Crystal & System & Functional & Remark & Result \\
\hline
a-InGaZnO4 at a low density of 5.53 g/cm³ & O atom (bonded to 1 In, 1 Ga and 1 Zn; 3.17 Å from the defect) at an O vacancy (charge 0; the missing O was bonded to 1 In, 1 Ga and 1 Zn; nearest metals Zn at 1.4 Å, Ga at 1.7 Å, In at 1.9 Å, Zn at 2.8 Å and Zn at 3.4 Å) & r2SCAN & such values missed their lab check; a learned potential made the glass & ¹⁷O quadrupole coupling constant (C_Q) 6.08 MHz; electric-field-gradient (EFG) asymmetry η 0.06 \\
amorphous In-Ga-Zn oxide (In:Ga:Zn = 1:4:1) & O atom (bonded to 2 Ga and 2 Zn at 1.95 to 2.02 Å), defect-free, quenched sample 2 & HSE06 on r2SCAN geometries & such values missed their lab check; a learned potential made the glass & ¹⁷O quadrupole coupling constant (C_Q) 3.15 MHz \\
amorphous In-Ga-Zn oxide (In:Ga:Zn = 2:3:1) & O atom (bonded to 2 In, 1 Ga and 1 Zn; 3.63 Å from the defect) at interstitial H (charge -1; as a hydroxyl; nearest metals Ga at 2.5 Å, Ga at 2.6 Å, Ga at 2.6 Å, In at 2.9 Å and In at 2.9 Å) & HSE06 on r2SCAN geometries & such values missed their lab check; a learned potential made the glass; it may ionize in a larger cell; metals trap two of the electrons, and in HSE06 such forms are almost never as stable as charge +1 & ¹⁷O quadrupole coupling constant (C_Q) -3.97 MHz \\
amorphous In-Ga-Zn oxide (In:Ga:Zn = 4:2:3) & O atom (bonded to 2 In, 1 Ga and 1 Zn; 2.72 Å from the defect) at an O vacancy holding one H (charge +1; as H on metal; the missing O was bonded to 3 In and 1 Zn; nearest metals In at 2.1 Å, In at 2.3 Å, Zn at 2.3 Å, In at 2.4 Å and Zn at 3.2 Å) & LAK on r2SCAN geometries & such values missed their lab check; a learned potential made the glass & ¹⁷O quadrupole coupling constant (C_Q) 2.10 MHz \\
amorphous In-Ga-Zn oxide (In:Ga:Zn = 1:3:2) & O atom (bonded to 2 Ga and 1 Zn; 3.69 Å from the defect) at an O vacancy holding two H (charge 0; as two H on metals; the missing O was bonded to 1 Ga and 3 Zn; nearest metals Ga at 1.8 Å, Zn at 2.0 Å, Zn at 2.2 Å, Zn at 2.2 Å and Ga at 3.0 Å) & r2SCAN & such values missed their lab check; a learned potential made the glass & ¹⁷O quadrupole coupling constant (C_Q) 4.71 MHz; electric-field-gradient (EFG) asymmetry η 0.73 \\
amorphous mixed oxide of indium, gallium and zinc in the atomic proportions 5:1:3 & O atom (bonded to 1 In and 2 Ga; 3.05 Å from the defect) at an O vacancy (charge 0; the missing O was bonded to 2 In, 1 Ga and 1 Zn; nearest metals In at 1.6 Å, In at 2.0 Å, Zn at 2.5 Å, Ga at 2.8 Å and Zn at 3.6 Å) & LAK on r2SCAN geometries & such values missed their lab check; a learned potential made the glass & ¹⁷O quadrupole coupling constant (C_Q) 5.06 MHz \\
amorphous mixed oxide of indium, gallium and zinc in the atomic proportions 1:1:2 & O atom (bonded to 1 In, 1 Ga and 1 Zn; 3.48 Å from the defect) at an O vacancy (charge +2; the missing O was bonded to 2 In and 2 Zn; nearest metals In at 2.0 Å, Zn at 2.4 Å, In at 2.5 Å, Zn at 3.2 Å and Zn at 3.3 Å) & r2SCAN & such values missed their lab check; a learned potential made the glass; includes a lasting rearrangement of the glass & ¹⁷O quadrupole coupling constant (C_Q) 4.53 MHz; electric-field-gradient (EFG) asymmetry η 0.41 \\
amorphous Ga2O3 & O atom (bonded to 4 Ga; 3.21 Å from the defect) at interstitial H (charge -1; as a hydroxyl; nearest metals Ga at 2.0 Å, Ga at 2.5 Å, Ga at 2.5 Å, Ga at 3.1 Å and Ga at 3.7 Å) & r2SCAN & such values missed their lab check; a learned potential made the glass; metals trap two of the electrons, and in HSE06 such forms are almost never as stable as charge +1 & ¹⁷O quadrupole coupling constant (C_Q) -3.39 MHz; electric-field-gradient (EFG) asymmetry η 0.49 \\
amorphous mixed oxide of indium, gallium and zinc in the atomic proportions 3:1:1 & O atom (bonded to 2 In, 1 Ga and 1 Zn; 2.94 Å from the defect) at an O vacancy holding one H (charge +1; as H on metal; the missing O was bonded to 2 In and 2 Zn; nearest metals Zn at 1.8 Å, In at 2.2 Å, Zn at 2.6 Å, In at 3.1 Å and Ga at 3.1 Å) & LAK on r2SCAN geometries & such values missed their lab check; a learned potential made the glass & ¹⁷O quadrupole coupling constant (C_Q) 1.60 MHz \\
amorphous In-Ga-Zn oxide (In:Ga:Zn = 2:1:3) & O atom (bonded to 4 In; 3.79 Å from the defect) at an O vacancy holding one H (charge +1; as H on metal; the missing O was bonded to 2 In and 1 Zn; nearest metals Zn at 1.8 Å, In at 2.0 Å, In at 2.3 Å, In at 3.3 Å and Zn at 3.5 Å) & HSE06 on r2SCAN geometries & such values missed their lab check; a learned potential made the glass & ¹⁷O quadrupole coupling constant (C_Q) -1.53 MHz \\
indium zinc oxide (amorphous, 1 In per 5 Zn) & O atom (bonded to 2 In and 2 Zn; 3.14 Å from the defect) at interstitial H (charge -1; as a hydroxyl; nearest metals Zn at 2.4 Å, Zn at 2.5 Å, In at 2.6 Å, Zn at 2.7 Å and In at 2.9 Å) & LAK on r2SCAN geometries & such values missed their lab check; a learned potential made the glass; it may ionize in a larger cell; metals trap two of the electrons, and in HSE06 such forms are almost never as stable as charge +1 & ¹⁷O quadrupole coupling constant (C_Q) -2.18 MHz \\
indium zinc oxide (amorphous, 1 In per 1 Zn) & O atom (bonded to 1 In and 3 Zn; 3.57 Å from the defect) at interstitial H (charge +1; as a hydroxyl; nearest metals Zn at 2.3 Å, Zn at 2.5 Å, In at 2.6 Å, Zn at 2.9 Å and In at 2.9 Å) & r2SCAN & such values missed their lab check; a learned potential made the glass; the sign means little, as η is near 1 & ¹⁷O quadrupole coupling constant (C_Q) -1.53 MHz; electric-field-gradient (EFG) asymmetry η 0.92 \\
amorphous In-Ga-Zn oxide (In:Ga:Zn = 1:2:1) & O atom (bonded to 1 In and 2 Ga; 3.52 Å from the defect) at interstitial H (charge +1; as a hydroxyl; nearest metals Zn at 2.5 Å, Zn at 2.5 Å, Zn at 2.5 Å, Ga at 3.2 Å and Ga at 3.2 Å) & r2SCAN & such values missed their lab check; a learned potential made the glass & ¹⁷O quadrupole coupling constant (C_Q) 5.79 MHz; electric-field-gradient (EFG) asymmetry η 0.41 \\
amorphous In-Ga-Zn oxide (In:Ga:Zn = 1:3:6) & O atom (bonded to 1 In, 1 Ga and 1 Zn at 1.85 to 2.12 Å), defect-free, quenched sample 3 & r2SCAN with semicore states & such values missed their lab check; a learned potential made the glass & ¹⁷O quadrupole coupling constant (C_Q) 5.68 MHz \\
indium gallium oxide (amorphous, 1 In per 1 Ga) & O atom (bonded to 2 In and 1 Ga; 2.02 Å from the defect) at an O vacancy (charge +2; the missing O was bonded to 4 In; nearest metals In at 2.1 Å, In at 2.2 Å, In at 2.5 Å, In at 2.7 Å and Ga at 3.7 Å) & LAK on r2SCAN geometries & such values missed their lab check; a learned potential made the glass & ¹⁷O quadrupole coupling constant (C_Q) 5.50 MHz \\
amorphous mixed oxide of indium, gallium and zinc in the atomic proportions 2:1:1 & O atom (bonded to 1 In and 3 Zn; 3.29 Å from the defect) at interstitial H (charge -1; as a hydroxyl; nearest metals Zn at 2.5 Å, Zn at 2.6 Å, In at 2.6 Å, In at 2.8 Å and Ga at 2.8 Å) & LAK on r2SCAN geometries & such values missed their lab check; a learned potential made the glass; metals trap two of the electrons, and in HSE06 such forms are almost never as stable as charge +1; includes a lasting rearrangement of the glass & ¹⁷O quadrupole coupling constant (C_Q) -2.05 MHz \\